At the r2SCAN+rVV10 level, AlV3 [Cmcm] shows a density ρ of 5.46 g cm⁻³ and a cohesive energy Ec of 4.77 eV atom⁻¹.

At the r2SCAN+rVV10 level, Co2IrBi [P21/m] shows a density ρ of 12.89 g cm⁻³, an energy relative to the most stable decomposition products of 285 meV per atom, a cohesive energy Ec of 4.77 eV atom⁻¹ and a D(EF) of 0.52 per eV per atom.

At the r2SCAN level, CuBiBaF7 [Pc] shows a density ρ of 6.08 g cm⁻³, an energy relative to the most stable decomposition products of 32 meV per atom and a cohesive energy Ec of 4.28 eV atom⁻¹.

According to r2SCAN, NiCo4 [R-3m] has a density ρ of 9.18 g cm⁻³, an energy relative to the most stable decomposition products of 19 meV per atom, a cohesive energy Ec of 4.71 eV atom⁻¹ and a D(EF) of 0.48 per eV per atom.

According to r2SCAN, PtMg3La3Ge2 [P-62m] has a density ρ of 6.27 g cm⁻³, a cohesive energy Ec of 4.24 eV atom⁻¹ and a D(EF) of 0.586 per eV per atom.

At the r2SCAN level, MoTiZn2N4 [Pm] shows a density ρ of 6.44 g cm⁻³, a cohesive energy Ec of 4.67 eV atom⁻¹ and a D(EF) of 0.106 per eV per atom.

At the r2SCAN level, Cr3TiEuAs5 [P63/mmc] shows a density ρ of 6.50 g cm⁻³, an energy relative to the most stable decomposition products of 14 meV per atom, a cohesive energy Ec of 3.89 eV atom⁻¹ and a D(EF) of 0.37 per eV per atom.

According to r2SCAN, BaSnRuO5 [Pbam] has a density ρ of 6.34 g cm⁻³, an energy relative to the most stable decomposition products of 83 meV per atom and a cohesive energy Ec of 5.13 eV atom⁻¹.

According to r2SCAN, WTaCaC [Amm2] has a density ρ of 8.90 g cm⁻³, an energy relative to the most stable decomposition products of 152 meV per atom, a cohesive energy Ec of 6.60 eV atom⁻¹ and a D(EF) of 0.52 per eV per atom.

At the r2SCAN+rVV10 level, RuAlBiTe5 [Pmn21] shows a density ρ of 6.71 g cm⁻³, an energy relative to the most stable decomposition products of 53 meV per atom, a cohesive energy Ec of 3.54 eV atom⁻¹ and a D(EF) of 0.06 per eV per atom.

According to PBEsol, ScSrO [Cmcm] has a density ρ of 3.29 g cm⁻³ and a D(EF) of 0.56 per eV per atom.

At the r2SCAN level, Mg4CN4 [Pnma] shows a density ρ of 2.74 g cm⁻³, an energy relative to the most stable decomposition products of 77 meV per atom and a cohesive energy Ec of 4.51 eV atom⁻¹.

According to r2SCAN, Mg3Ta2N4 [R-3m] has a density ρ of 7.85 g cm⁻³, an energy relative to the most stable decomposition products of 85 meV per atom, a cohesive energy Ec of 5.59 eV atom⁻¹ and a D(EF) of 0.40 per eV per atom.

At the r2SCAN+rVV10 level, BiNi3N [Pm-3m] shows a density ρ of 10.81 g cm⁻³, an energy relative to the most stable decomposition products of 117 meV per atom, a cohesive energy Ec of 4.31 eV atom⁻¹ and a D(EF) of 0.16 per eV per atom.

According to r2SCAN, La2Ge2VN5 [P212121] has a density ρ of 5.86 g cm⁻³, an energy relative to the most stable decomposition products of 45 meV per atom and a cohesive energy Ec of 5.46 eV atom⁻¹.

According to r2SCAN+U, AlIn2FeO6 [Pmmn] has a density ρ of 5.98 g cm⁻³ and an energy relative to the most stable decomposition products of 24 meV per atom.

According to r2SCAN+rVV10, Al3CO2 [P3] (no spin) has a density ρ of 3.36 g cm⁻³, a cohesive energy Ec of 5.94 eV atom⁻¹ and a D(EF) of 0.064 per eV per atom.

At the r2SCAN level, AlGaMgO4 [P4122] shows a density ρ of 4.55 g cm⁻³ and a cohesive energy Ec of 5.63 eV atom⁻¹.

At the r2SCAN level, In3Sr2N2 [Pmmn] shows a density ρ of 5.46 g cm⁻³, an energy relative to the most stable decomposition products of 81 meV per atom, a cohesive energy Ec of 3.40 eV atom⁻¹ and a D(EF) of 0.33 per eV per atom.

At the r2SCAN level, Tc2TaO9 [P-3m1] shows a density ρ of 5.75 g cm⁻³, an energy relative to the most stable decomposition products of 1248 meV per atom, a cohesive energy Ec of 4.47 eV atom⁻¹ and a D(EF) of 0.29 per eV per atom.

At the r2SCAN+rVV10 level, NbAuSe4 [C2/m] shows a density ρ of 7.10 g cm⁻³, an energy relative to the most stable decomposition products of 81 meV per atom, a cohesive energy Ec of 4.05 eV atom⁻¹ and a D(EF) of 0.39 per eV per atom.

According to r2SCAN+U, Ti5Ba2O9 [Pmm2] has a density ρ of 5.49 g cm⁻³ and an energy relative to the most stable decomposition products of 40 meV per atom.

According to r2SCAN+U, Co2Cu4O5 [Pc] has a density ρ of 5.01 g cm⁻³, an energy relative to the most stable decomposition products of 189 meV per atom and a D(EF) of 0.22 per eV per atom.

According to r2SCAN+rVV10, La2VTe4 [Pbam] has a density ρ of 6.17 g cm⁻³, an energy relative to the most stable decomposition products of 87 meV per atom and a cohesive energy Ec of 4.78 eV atom⁻¹.

According to r2SCAN+U, NiCd4O5 [C2/m] has a density ρ of 7.99 g cm⁻³ and an energy relative to the most stable decomposition products of 50 meV per atom.

At the r2SCAN level, Pd3B7O13Br [R3] shows a density ρ of 4.92 g cm⁻³ and a cohesive energy Ec of 5.88 eV atom⁻¹.

At the r2SCAN level, Pt2CoFe5 [R-3m] shows a density ρ of 11.64 g cm⁻³, a cohesive energy Ec of 5.11 eV atom⁻¹ and a D(EF) of 0.72 per eV per atom.

At the r2SCAN+rVV10 level, ordered BeSnAs1.5P0.5 [C2] shows a density ρ of 4.96 g cm⁻³, an energy relative to the most stable decomposition products of 2 meV per atom and a cohesive energy Ec of 3.69 eV atom⁻¹.

According to optB86b-vdW, InAcSeS [I-4m2] has a density ρ of 6.07 g cm⁻³ and an energy relative to the most stable decomposition products of 146 meV per atom.

According to r2SCAN+rVV10, IrRuSe4 [P2/m] has a density ρ of 8.98 g cm⁻³, an energy relative to the most stable decomposition products of 76 meV per atom, a cohesive energy Ec of 4.59 eV atom⁻¹ and a D(EF) of 0.65 per eV per atom.

At the r2SCAN level, Ni2La5As [Cc] shows a density ρ of 6.67 g cm⁻³, an energy relative to the most stable decomposition products of 91 meV per atom, a cohesive energy Ec of 4.51 eV atom⁻¹ and a D(EF) of 0.79 per eV per atom.

According to r2SCAN, Zr4Mn7Be [P-3m1] has a density ρ of 6.50 g cm⁻³, an energy relative to the most stable decomposition products of 43 meV per atom, a cohesive energy Ec of 4.23 eV atom⁻¹ and a D(EF) of 0.73 per eV per atom.